DFT results

V2Pt in Cmcm | PBE | heat of formation: -0.37 eV atom⁻¹
K2YScSe4 in R-3m | r2SCAN+rVV10 | heat of formation: -1.97 eV atom⁻¹
cubic KYbPd2H6 in Fm-3m | r2SCAN | heat of formation: -0.42 eV atom⁻¹
trigonal NaTlO in P3m1 | r2SCAN | heat of formation: -1.10 eV atom⁻¹